Calculated properties

W<sub>2</sub>MoCrN<sub>4</sub>(010) (Cm, monoclinic), 5.7 Å film / GGA-PBEsol / WF: 4.55 eV
Al<sub>5</sub>P<sub>4</sub>As(100) (I-4, tetragonal), 8.7 Å film / PBE+D3(BJ) / calculated minimum direct energy gap: 0.890 eV
Ge<sub>2</sub>Al<sub>2</sub>Se<sub>5</sub> (P-3m1, trigonal) / LDA (remark: doubtful) / density of states within about 0.2 eV of the Fermi energy: 0.034 states/eV per atom
TlGaS<sub>2</sub> (P3m1, trigonal), ultrathin sheet, 4 layers / r2SCAN+D4 / cleavage energy: 0.38 J m-2
ReSTe (P6<sub>3</sub>mc, hexagonal), ultrathin sheet, 1 layer / GGA-PBE / density of states within about 0.2 eV of the Fermi energy: 0.784 states/eV per atom
beta-Ag<sub>2</sub>Se(001), 15.4 Å film / PBE+D3 (remark: doubtful: it includes the strain energy of another functional's geometry) / surface energy σ: 0.73 J m-2
Mg<sub>2</sub>LaTaO<sub>6</sub>(11-20) (R-3, rhombohedral), 11.1 Å film / GGA-PBEsol / E<sub>vac</sub> − E<sub>VBM</sub>: 5.79 eV
Al<sub>8</sub>As<sub>3</sub>PSb<sub>4</sub> (R3m, rhombohedral) / PBE+D3(BJ) / directional harmonic mean hole mass ⟨1/m<sub>h</sub>*⟩⁻¹: 0.212 mₑ
NiCuAl3 (P3m1) / GGA-PBEsol / V/N: 14.0 Å³/atom
GaAlNP(11-20) (P3m1, trigonal), 7.0 Å film / HSEsol / calculated band-gap energy: 2.10 eV
In<sub>2</sub>AlP<sub>2</sub>Sb(100) (Imm2, orthorhombic), 10.5 Å film / PBEsol+D3(BJ) / E<sub>vac</sub> − E<sub>VBM</sub>: 4.84 eV
InGaSSe (R3m), sheet, 3 layers / PBE+D3 (remark: doubtful) / E<sub>vac</sub> − E<sub>CBM</sub>: 5.37 eV
CsKCd<sub>2</sub>Cl<sub>6</sub> (Fm-3m, cubic) / GGA-PBE (remark: doubtful: it includes the strain energy of another functional's geometry) / ΔH<sub>mix</sub> relative to CsCdCl<sub>3</sub> (Pm-3m) and KCdCl<sub>3</sub> (Pm-3m): 1.022 meV atom⁻¹
Sc<sub>3</sub>PO<sub>7</sub> (R3m, rhombohedral) / GGA-PBEsol / calculated band-gap energy: 4.71 eV
Sn<sub>3</sub>PbSi<sub>4</sub>C<sub>5</sub>Ge<sub>3</sub> (Pm, monoclinic) / LDA / density of states within about 0.4 eV of the Fermi energy: 0.174 states/eV per atom
KMnS2 (C2/c), (001) surface, 12.2 Å film / RPBE+U (remark: doubtful: it includes the strain energy of another functional's geometry) / surface energy σ: 0.13 J m-2